Calculated properties

LiTlZnSe2(110) surface (space group C2/m), 11.6 Å film | DFT (PBEsol) | surface energy: 0.47 J/m²
Ca3PtGa3Sn2(10-10) surface (space group P-62m), 12.5 Å film | PET-MAD-S 1.6 (machine-learned potential) | surface energy: 0.77 J/m²
LuCuAs2(100) surface (space group P4/nmm), 9.5 Å film | hybrid DFT (HSE06) (remark: doubtful: it includes the strain energy of another functional's geometry) | surface energy: 1.29 J/m²
NbCrTe5(100) surface (space group P2_1/m), 8.8 Å film | PET-OMat-S (machine-learned potential) | surface energy: 0.42 J/m²
Sc4Ru3Fe(100) surface (space group I4/mmm), 8.9 Å film | MACE-MPA-0 (machine-learned potential) | surface energy: 1.66 J/m²
AgAlO2 (space group Pna21), (100) surface, 13.4 Å film | DFT (LDA) (remark: doubtful: it includes the strain energy of another functional's geometry) | surface energy: 1.55 J/m²
CsRbO(11-20) surface (space group R3m), 8.2 Å film | SevenNet-l3i5 (machine-learned potential) | surface energy: 0.22 J/m²
CaCu2Zn2(100) surface (space group I4/mmm), 8.2 Å film | DFT (PBEsol) | surface energy: 1.05 J/m²
RaBe2P2(100) surface (space group I4/mmm), 7.5 Å film | r²SCAN+D3(BJ)-ATM | surface energy: 0.88 J/m²
ordered Ti2Ge0.5Si0.5(101) surface (space group P4/mcc), 3.9 Å film | N12 (remark: doubtful: it includes the strain energy of another functional's geometry) | surface energy: 2.29 J/m²
ordered Ba0.5Sr0.5ZnSn(11-20) surface (space group P-3m1), 9.2 Å film | r²SCAN+SOC (remark: doubtful: it includes the strain energy of another functional's geometry) | surface energy: 0.81 J/m²
MgSc2In(110) surface (space group Pmmm), 10.3 Å film | r²SCAN+SOC | surface energy: 1.16 J/m²
BaCaZn2Sn2 (space group P-3m1), (11-20) surface, 4.7 Å film | PET-MAD-S 1.6 (machine-learned potential) | surface energy: 0.75 J/m²
HfIrGe(100) surface (space group Pnma), 6.5 Å film | HSEsol (remark: doubtful: it includes the strain energy of another functional's geometry) | surface energy: 2.20 J/m²
RbCuFCl2(100) surface (space group I4/mcm), 14.6 Å film | DFT (r2SCAN) | surface energy: 0.24 J/m²
Cs2TlSb(100) surface (space group Imm2), 11.5 Å film | DFT (PBEsol) | surface energy: 0.29 J/m²